Calculated properties

Within r2SCAN, a B-for-Si substitution neighboring an O-for-C substitution in 4H-SiC (P63mc) (4H polytype, charge 0, Cs symmetry, atom: the defect's B, with 3 C as neighbours) is found to have a single-atom spring constant k_max along the stiffest direction with all other atoms clamped of 22.0 eV/Å², a second-largest eigenvalue of the single-atom Hessian (all other atoms frozen) of 21.4 eV/Å² and a lowest eigenvalue of the single-atom Hessian (all other atoms frozen) of 9.07 eV/Å².

Within r2SCAN molecular dynamics, the recoil ejection of O from the surface of bare tetragonal SrTiO3(001), SrO-ended (kick along the outward normal to the O atom, which has 1 O-Ti and 4 O-Sr bonds to the surface and is outermost, 1.21 nm² cell at 0 K, one trajectory after a recoil of 10.05 eV) (remark: the fragment may still share charge with the slab where its flight was stopped) is found to have a maximum restoring force F_max on O of 3.14 eV/Å, a displacement of O along the outward surface normal at the maximum restoring force of 1.25 Å, an ejection angle from the surface normal as the O clears the surface of 0 deg, a lateral KE of the ejected O as it comes clear of 0.00 eV, a slab KE as O clears the surface of 0.77 eV and a maximum atomic displacement in the slab as the O atom clears the surface of 0.38 Å.

Within harmonic transition-state theory on optB88-vdW//rev-vdW-DF2, HCOOH* → CHOH* + O* on Ru(0001) with 3.1 nm⁻² of preadsorbed N,N'-dimethylacetamidinate (1.59 nm² cell, Me-amd: N,N'-dimethylacetamidinate) (remark: the same calculation in rev-vdW-DF2 missed its lab check on clean surfaces' barriers; an adsorbed state may be short-lived) is found to have a log10 of the backward rate constant in site⁻¹ s⁻¹ at 300 °C and unit coverages of 1.5.

Within LAK on r2SCAN geometries, an O atom (bonded to 2 In and 2 Ga; to 2 In and 1 Ga without the defect; 2.50 Å from the defect) at an O vacancy holding one H (charge -1; as H on metal; the missing O was bonded to 1 In, 1 Ga and 1 Zn; nearest metals In at 1.9 Å, Ga at 2.0 Å, Zn at 2.4 Å, In at 2.5 Å and Ga at 3.0 Å) in amorphous oxide with a metal composition of In:Ga:Zn = 3:2:1 (remark: such values missed their lab check; a learned potential made the glass; it may ionize in a larger cell; metals trap two of the electrons, and in HSE06 such forms are almost never as stable as charge +1; includes a lasting rearrangement of the glass) is found to have a ¹⁷O quadrupolar coupling constant C_Q of -1.76 MHz.

Within rev-vdW-DF2//r2SCAN+rVV10, the reaction O(surface) + Cl2(g) → 2 Cl(surface) + 1/2 O2(g) on La2O3(0001) (hexagonal), starting from the bare surface, with 7.5 O per square nanometre exchanged for 2 Cl apiece (lateral cell area of 1.20 nm²) (remark: not checked against measurements; a rebuilt layer, which a real surface needn't reach) is found to have a cumulative average reaction energy up to this coverage, starting from zero of -1.85 eV.

Within RPBE//r2SCAN+rVV10, the reaction Si(SiH3)4(g) → Si(SiH3)3* + SiH3* (dissociative adsorption; the two halves go to facing atoms of two dimer rows) at whichever two nearby dimer atoms give the lowest path (bare Si and bare Si) on clean Si(001)-2×1 (2.36 nm² cell) (remark: not checked against measurements; other bonds change too) is found to have an energy of the product relative to the separated reactants of -2.63 eV.

Within HSE06 ΔSCF, a Si atom (bonded to 2 O at 1.62 to 1.63 Å and 2 N at 1.67 to 1.92 Å; 2.5 Å from the defect's centre; 1.7 Å into the amorphous SiO2 from the interface at the Si face (0001) of 4H-SiC) at an O vacancy (charge +2; 3.9 Å into the amorphous SiO2 from the interface at the Si face (0001) of 4H-SiC) in a stack of nitrided SiO2 on the 4H-SiC{0001} faces (remark: atoms' shifts narrowly missed their lab check; one small model of the interface; the frozen core made Si's shifts 12% too large in test molecules; includes this model's interface dipole; not converged with the cell's size) is found to have a ΔBE(Si 2p) vs. the interior average of defect-free 4H-SiC of 3.53 eV.

An O atom (neighbours Ga at 1.92 Å (which has 4 O), Ga at 1.97 Å (4 O), In at 2.18 Å (5 O); 2.51 Å from the defect) at an O vacancy (charge +2; the missing O was bonded to 1 In and 2 Ga; nearest metals Ga at 2.3 Å, In at 2.3 Å, Ga at 2.8 Å, Ga at 3.2 Å and Ga at 3.2 Å) in amorphous oxide with a metal composition of In:Ga:Zn = 1:3:2 (1 eV smearing, energy calibration from the experimental ZnO peak position) was studied in r2SCAN with half a core hole (remark: such values missed their lab check; a learned potential made the glass), where its E_peak (O K-edge XAS, peak 5 of 5) equals 543.5 eV.

Within r2SCAN+rVV10, the reaction OH* + MeOH → OMe* + H2O (surface group's replacement) on hydroxylated wurtzite ZnO(0001) surface with a bridging OH density of 5.6 nm⁻² (1.08 nm² slab cell) (remark: not checked against measurements; the polar slab has an unscreened field) is found to have an adsorption energy before reaction (negative if bound) of -1.03 eV and an E_rxn at the most stable site found (separated products vs. separated reactants) of -0.08 eV.

the polar Pca2₁ phase of Hf0.5Zr0.5O2 with 6.25 cat.% Al and 6.25 cat.% Ta (on a (001) polar-phase template at 0% epitaxial strain, in its own energetically favored orientation, one Hf14Zr14Al2Ta2O64 quasirandom configuration) was studied in LDA (remark: not checked against measurements), where its shortest axis of the pseudocubic unit cell equals 4.958 Å, its intermediate pseudocubic lattice parameter equals 4.990 Å and its maximum pseudocubic lattice parameter equals 5.193 Å.

Within rev-vdW-DF2, TiCl* → Ti* + Cl* on Al3Ti(110), Al termination, C precoverage 10.7 nm⁻² (simulation cell of 1.4 nm² in the surface plane) (remark: this method missed its lab check on clean surfaces' barriers; the layer has a lower arrangement that the search missed; the surface itself rearranges; may include a further rebuilding of the surface) is found to have a transition-state energy relative to that on the clean surface, both referenced to the gas phase of -2.85 eV.

the reaction SiHCl3* → SiCl3* + H* on Si-terminated tetragonal WSi2(112) precovered with 4.8 CH3 per nm² (1.24 nm² cell) was studied in optB88-vdW//rev-vdW-DF2 (remark: the same calculation in rev-vdW-DF2 missed its lab check on clean surfaces' barriers; the layer rearranges into a higher form than its reference, and a lower one may exist; it binds differently on the clean surface), where its transition-state energy relative to that on the clean surface, both referenced to the gas phase equals 1.13 eV.